Relaxed structures from a DFT study of Zr on Ge's site in GeSi3 (P-4m2)

They can include metastable forms and reference structures, such as a clean host or a free molecule. Learned potentials proposed many of the starting structures, and made any amorphous part.

A periodic cell (Ge11Si36Zr, charge -2, net moment 2 μB), relaxed in HSE06:
48
Lattice="-3.8855 -7.7711 -5.4926 3.8855 -7.7711 5.4926 -7.7711 3.8855 5.4926" pbc="T T T"
Si -1.998 -9.771 -2.779
Si -5.872 -5.984 -2.802
Si -1.964 -11.716 -1.462
Si -5.81 -3.997 -1.457
Si -1.933 -3.927 -1.457
Si -5.85 -7.871 -1.413
Si -1.938 -7.837 -1.437
Ge -7.793 -3.923 -0.072
Ge -3.881 -7.796 -0.028
Ge -3.869 -3.919 -0.027
Ge -0.018 -3.779 0.003
Zr -0.028 -14.663 0.618
Si 0.005 -5.786 1.346
Si -7.732 -1.987 1.337
Si -0.006 -1.747 1.306
Si 0.036 -9.777 1.363
Si -3.875 -9.744 1.358
Si -7.805 -5.841 1.381
Si -3.877 -5.849 1.38
Si -3.858 -1.967 1.381
Si 0.003 -12.46 2.178
Si -5.799 -9.798 2.724
Si -1.925 -9.799 2.706
Si -1.927 -5.887 2.725
Si 1.915 -5.916 2.746
Si -5.832 -5.835 2.698
Si -9.646 -2.035 2.691
Si -1.893 -2.027 2.718
Si -5.812 -1.944 2.717
Si 1.943 -9.709 2.77
Si -5.774 -7.805 3.985
Si -1.931 -7.847 4.057
Si -1.958 -3.95 4.073
Si -5.83 -3.896 4.054
Si -5.849 0.004 4.078
Si -6.014 -11.63 4.226
Si 2.105 -7.781 4.185
Ge -7.736 -7.81 5.337
Ge 0.034 -7.807 5.441
Ge -3.879 -7.787 5.469
Ge -7.771 -3.884 5.481
Ge -3.896 -3.925 5.489
Ge 0.003 -3.934 5.477
Ge -3.907 -0.039 5.501
Si -3.901 -5.855 6.903
Si -0.065 -5.878 6.883
Si -3.898 -1.981 6.901
Si -1.978 -5.774 8.291

A periodic cell (Ge11Si36Zr, charge -4), relaxed in HSE06:
48
Lattice="-3.8855 -7.7711 -5.4926 3.8855 -7.7711 5.4926 -7.7711 3.8855 5.4926" pbc="T T T"
Si -2.029 -9.691 -2.822
Si -2.054 -5.89 -2.809
Si -5.745 -5.784 -2.737
Si -5.758 -7.762 -1.451
Si -1.884 -11.586 -1.429
Si -1.894 -7.796 -1.449
Si -1.92 -4.008 -1.396
Si -5.857 -3.888 -1.335
Ge -3.82 -11.69 0.019
Ge -3.817 -7.777 -0.004
Ge -7.69 -7.745 -0.028
Ge -7.858 -3.859 0.016
Ge -3.867 -3.897 0.04
Ge 0.008 -7.834 0.064
Ge 0.028 -3.901 0.064
Si -0.091 -13.845 1.218
Si -0.058 -1.748 1.175
Si -3.784 -9.719 1.403
Si -7.771 -5.817 1.412
Si -3.82 -5.843 1.436
Si -7.796 -1.938 1.444
Si 0.126 -9.806 1.456
Si 0.148 -5.871 1.465
Si -3.867 -2.04 1.551
Si -1.841 -9.753 2.774
Si -5.718 -9.72 2.753
Si -1.843 -5.851 2.793
Si -5.796 -5.838 2.766
Si -1.832 -1.995 2.756
Si -5.848 -1.949 2.816
Si 0.836 -7.739 3.255
Si -5.755 -7.78 4.104
Si -1.698 -7.808 4.137
Si -5.824 -3.897 4.135
Si -1.92 -3.907 4.139
Si -5.808 0.037 4.106
Si -6.037 -11.58 4.185
Zr 2.947 -7.807 4.719
Ge -7.715 -7.851 5.517
Ge -3.767 -7.773 5.498
Ge -3.866 -3.895 5.56
Ge 0.245 -7.84 5.719
Si -3.842 -5.849 6.942
Si -3.792 -1.895 6.899
Si 0.033 -5.819 6.986
Si -1.921 -5.742 8.308
Si -5.703 -5.922 8.371
Si -5.606 -1.913 8.366

A periodic cell (Ge11Si36Zr, charge -3, net moment 1 μB), relaxed in HSE06:
48
Lattice="-3.8855 -7.7711 -5.4926 3.8855 -7.7711 5.4926 -7.7711 3.8855 5.4926" pbc="T T T"
Si -5.852 -6.085 -2.862
Si -2.016 -9.752 -2.791
Si -1.96 -11.699 -1.47
Si -1.941 -7.818 -1.452
Si -5.784 -4.046 -1.511
Si -1.923 -3.904 -1.465
Si -5.889 -7.883 -1.394
Ge -7.781 -3.937 -0.105
Ge -3.89 -7.798 -0.045
Ge -0.009 -7.792 0
Ge -3.864 -3.907 -0.044
Ge -0.026 -3.77 0.017
Zr 0.034 -14.584 0.71
Si -3.873 -9.744 1.345
Si 0.005 -5.795 1.347
Si -7.726 -2 1.329
Si -0.022 -1.7 1.289
Si 0.052 -9.825 1.378
Si -7.816 -5.841 1.375
Si -3.878 -5.841 1.358
Si -3.851 -1.974 1.39
Si -0.005 -12.432 2.169
Si -5.789 -9.804 2.724
Si -1.925 -9.808 2.702
Si -1.936 -5.893 2.717
Si -5.828 -5.823 2.676
Si -9.628 -2.016 2.686
Si -1.887 -2.028 2.726
Si -5.809 -1.939 2.717
Si 1.949 -9.669 2.803
Si 1.902 -5.925 2.777
Si -5.76 -7.791 3.954
Si -1.933 -7.853 4.052
Si -1.962 -3.958 4.069
Si -5.837 -3.897 4.054
Si -5.858 0.013 4.082
Si -6.04 -11.617 4.244
Si 2.137 -7.748 4.253
Ge -7.712 -7.839 5.299
Ge 0.029 -7.81 5.445
Ge -3.882 -7.793 5.466
Ge -3.901 -3.926 5.495
Ge 0.004 -3.946 5.478
Ge -3.927 -0.063 5.528
Si -3.919 -5.858 6.906
Si -0.078 -5.89 6.899
Si -3.914 -1.994 6.931
Si -1.995 -5.757 8.292

A periodic cell (Ge11Si36Zr, charge +2), relaxed in DD-RSH-CAM with forces of up to 0.14 eV/Å left:
48
Lattice="-3.8855 -7.7711 -5.4926 3.8855 -7.7711 5.4926 -7.7711 3.8855 5.4926" pbc="T T T"
Si -5.755 -5.889 -2.79
Si -1.909 -9.691 -2.682
Si -1.95 -11.637 -1.373
Si -5.845 -7.752 -1.365
Si -1.942 -7.732 -1.393
Si -5.763 -3.913 -1.44
Si -1.998 -3.881 -1.432
Ge -3.89 -11.6 0.021
Ge 0.002 -7.764 0.003
Ge -3.878 -7.719 0.003
Ge -7.676 -3.861 0.015
Ge -3.885 -3.859 0.033
Ge -0.049 -3.917 0.036
Ge -7.776 -7.716 0.053
Si 0.017 -13.868 1.249
Si -0.042 -9.749 1.392
Si -3.851 -9.649 1.391
Si -7.769 -5.779 1.441
Si -3.902 -5.8 1.427
Si -7.747 -1.907 1.424
Si -3.885 -1.907 1.437
Si -0.028 -5.849 1.47
Si -0.032 -1.856 1.621
Si 1.878 -9.687 2.748
Si -5.781 -9.594 2.717
Si 1.93 -5.751 2.732
Si -9.735 -1.987 2.669
Si -1.944 -9.712 2.773
Si -5.831 -5.752 2.779
Si -1.981 -5.807 2.785
Si -5.83 -1.874 2.777
Si -2.002 -1.955 2.851
Si -1.962 -7.755 4.104
Si -5.831 -7.696 4.103
Si -5.819 -3.818 4.116
Si -5.824 0.084 4.124
Si -5.742 -11.412 4.169
Si 1.877 -7.598 4.154
Si -1.968 -3.902 4.156
Zr -7.723 2.57 4.568
Ge -7.762 -7.896 5.491
Ge -3.899 -7.748 5.519
Ge -0.055 -7.742 5.535
Ge -3.902 -3.847 5.555
Si -3.898 -5.8 6.932
Si 0.056 -5.769 6.905
Si -3.878 -1.898 6.931
Si -1.884 -5.747 8.224

A periodic cell (Ge11Si36Zr, charge +1, net moment 1 μB), relaxed in DD-RSH-CAM with forces of up to 0.10 eV/Å left:
48
Lattice="-3.8855 -7.7711 -5.4926 3.8855 -7.7711 5.4926 -7.7711 3.8855 5.4926" pbc="T T T"
Si -2.027 -9.756 -2.771
Si -2.004 -5.79 -2.78
Si -5.95 -5.821 -2.696
Si -1.968 -7.767 -1.465
Si -1.977 -11.696 -1.414
Si -5.865 -7.792 -1.4
Si -5.915 -3.874 -1.385
Si -2.003 -3.885 -1.396
Ge -3.889 -7.764 -0.052
Ge -0.02 -7.791 -0.02
Ge -0.03 -4.02 -0.043
Ge -7.894 -3.882 -0.038
Ge -3.95 -3.899 0.002
Zr -10.94 -3.901 0.56
Si -3.855 -9.694 1.348
Si -7.851 -5.845 1.378
Si -3.912 -5.849 1.396
Si -7.844 -1.927 1.373
Si -3.939 -1.947 1.388
Si -0.16 -13.334 1.499
Si 0.04 -9.681 1.461
Si 0.03 -5.911 1.461
Si -0.189 -2.224 1.478
Si -5.813 -9.664 2.622
Si -1.946 -9.718 2.732
Si -1.955 -5.858 2.736
Si -5.876 -5.834 2.708
Si -5.887 -1.969 2.711
Si 1.989 -9.658 2.839
Si 1.988 -5.945 2.84
Si -2.073 -2.007 2.816
Si -5.843 -11.664 3.8
Si -5.824 -7.78 4.039
Si -5.866 -0.026 4.046
Si -1.869 -7.792 4.089
Si -2.001 -3.953 4.131
Si -5.857 -3.905 4.061
Si 2.343 -7.81 4.353
Ge -3.868 -7.784 5.434
Ge 0.159 -7.814 5.418
Ge -7.772 -7.673 5.436
Ge -3.941 -3.93 5.508
Ge -0.028 -3.908 5.489
Ge -3.943 -0.022 5.469
Si -0.014 -5.896 6.836
Si -3.94 -5.886 6.888
Si -3.931 -1.959 6.883
Si -1.954 -5.904 8.131

A periodic cell (Ge11Si36Zr), relaxed in DD-RSH-CAM with forces of up to 0.11 eV/Å left:
48
Lattice="-3.8855 -7.7711 -5.4926 3.8855 -7.7711 5.4926 -7.7711 3.8855 5.4926" pbc="T T T"
Si -2.025 -9.722 -2.749
Si -5.951 -5.784 -2.66
Si -2.011 -5.755 -2.746
Si -1.964 -7.734 -1.45
Si -1.953 -11.662 -1.405
Si -5.855 -7.761 -1.383
Si -1.987 -3.855 -1.37
Si -5.911 -3.844 -1.361
Ge -3.894 -11.648 0.014
Ge -0.027 -7.761 0.017
Ge -3.88 -7.727 -0.022
Ge -0.018 -3.963 0.003
Ge -3.941 -3.873 0.035
Ge -7.88 -3.847 0.004
Zr -10.927 -3.865 0.553
Si -3.843 -9.666 1.361
Si -7.842 -5.815 1.398
Si -3.902 -5.818 1.427
Si -7.846 -1.897 1.4
Si -3.934 -1.918 1.411
Si -0.172 -13.356 1.51
Si 0.054 -9.659 1.468
Si 0.043 -5.868 1.465
Si -0.203 -2.132 1.488
Si -5.796 -9.634 2.645
Si -5.872 -5.809 2.743
Si -5.885 -1.937 2.742
Si -1.932 -9.692 2.754
Si -1.937 -5.828 2.767
Si 1.992 -9.635 2.872
Si 1.996 -5.912 2.865
Si -2.075 -1.985 2.856
Si -5.819 -11.64 3.813
Si -5.818 -7.759 4.068
Si -1.858 -7.767 4.104
Si -5.858 -3.875 4.09
Si -5.86 0.013 4.068
Si -2.002 -3.923 4.161
Si 2.35 -7.78 4.354
Ge 0.171 -7.793 5.443
Ge -3.856 -7.755 5.465
Ge -7.764 -7.664 5.481
Ge -3.942 -3.905 5.548
Ge -3.931 0.007 5.495
Si 0.003 -5.867 6.841
Si -3.934 -5.859 6.914
Si -3.92 -1.926 6.904
Si -1.933 -5.879 8.142

A periodic cell (Ge11Si36Zr, charge -1, net moment 1 μB), relaxed in DD-RSH-CAM:
48
Lattice="-3.8855 -7.7711 -5.4926 3.8855 -7.7711 5.4926 -7.7711 3.8855 5.4926" pbc="T T T"
Si -1.915 -9.737 -2.692
Si -5.852 -5.803 -2.704
Si -1.903 -5.772 -2.687
Si -1.938 -11.688 -1.398
Si -5.813 -7.771 -1.412
Si -1.924 -7.753 -1.426
Si -5.833 -3.871 -1.372
Si -1.915 -3.844 -1.37
Ge -0.006 -11.714 -0.002
Ge -7.753 -7.78 0.006
Ge -3.858 -7.753 -0.021
Ge -0.012 -7.771 0.01
Ge -7.759 -3.871 0.033
Ge -3.87 -3.887 0.015
Si -0.024 -9.746 1.344
Si -0.018 -5.803 1.346
Si -3.864 -9.687 1.372
Si -7.781 -5.838 1.407
Si -3.886 -5.835 1.409
Si -7.779 -1.919 1.413
Si -3.88 -1.946 1.408
Si 0.01 -1.994 1.54
Si 0.015 -13.52 1.558
Si 1.897 -9.77 2.689
Si -5.798 -9.685 2.703
Si -1.937 -9.721 2.744
Si -5.838 -5.836 2.75
Si -1.936 -5.83 2.741
Si 1.897 -5.799 2.698
Si -5.828 -1.936 2.75
Si -1.963 -1.971 2.793
Si -5.671 -11.66 3.939
Si 1.788 -7.792 3.904
Si -5.834 -7.781 4.078
Si -1.954 -7.777 4.071
Si -5.846 -3.887 4.08
Si -1.981 -3.912 4.11
Si -5.807 0.006 4.082
Ge -3.891 -7.77 5.48
Ge -0.011 -7.793 5.469
Ge -3.915 -3.907 5.515
Ge -0.007 -3.883 5.491
Ge -7.747 0.062 5.501
Si 0.02 -5.851 6.859
Si -3.896 -5.847 6.902
Si -3.894 -1.954 6.899
Si -1.908 -5.863 8.195
Zr -3.897 -3.862 10.919
